First-principles data

Q: What does DFT-r2SCAN give for the (110) surface plane of La3B2N4 (Immm)?
A: The O adsorption energy (r2SCAN) is -3.05 eV.

Task: estimate the DFT-r2SCAN result for MnBe16Sn7Ge8As32 (P-4).
Answer: mass density 4.99 g/cm^3, energy above the convex hull of competing phases 28 meV/atom, atomisation energy per atom 3.50 eV atom⁻¹ and total density of states (TDOS) at EF 0.05 per eV per atom

Q: What does DFT-r2SCAN give for BaLa2MnO5 (P4/mbm)?
A: The total magnetic moment per atom is 0.33 μ_B/atom.

Q: What does DFT-r2SCAN give for Ca2Rh4PtB4 (Fmmm)?
A: The compression modulus is 177 GPa.

Task: estimate the DFT-r2SCAN result for BaMg5Ga3 (Cmcm).
Answer: formation energy per atom -0.26 eV atom⁻¹

Q: What does r2SCAN, with faces that a learned potential relaxed and DFT didn't give for Ba2CoO4 (Pnma)?
A: The E_form of a 5 nm particle from MLFF-relaxed slabs not re-relaxed in DFT is -2.184 eV atom⁻¹.

Task: estimate the r2SCANh result for ordered Hf1.75Ti0.25CN4 (P3m1).
Answer: formation energy per atom -1.27 eV atom⁻¹

Task: estimate the DFT-r2SCAN result for Fe2Ni5Ga (Cmmm).
Answer: modulus of rigidity 82 GPa and elastic modulus (E) 215 GPa

Q: What does DFT-r2SCAN give for a dilute Cu solute in alpha-Ti (P63/mmc)?
A: The E_sol(Cu) is 0.20 eV, the solution energy of Cu at the solubility limit is 0.55 eV, the volume change per Cu solute atom is -6.5 Å^3 and the excess of the dissolution enthalpy at saturation over its element-referenced value is 0.35 eV.

Task: estimate the DFT-HSE06 result for calcite-type InBO3 (R-3c).
Answer: calculated smallest valence-to-conduction band separation at the same k-point 5.28 eV and calculated band gap with SOC 4.79 eV
Measurements on it find a band gap of 5.3 eV (calcite type, powder).

Q: What does DFT (LDA) give for YPdAu2 (Pmmn)?
A: The average energy of a set of vacancies is 1.38 eV.

Task: estimate the DFT-r2SCAN result for the (010) surface plane of CaTi2SnO6 (Pmc21).
Answer: γ_surf 0.96 J/m^2